Simulation summary

With r²SCAN+rVV10, we obtain for SiMe3(NEt2) adsorbed on Co(0001), with a full layer of H in fcc hollows (not dissociated, surface concentration 1.19E14 cm-2) a closest nonbonded contact between adsorbate H and surface Co of 3.05 Å.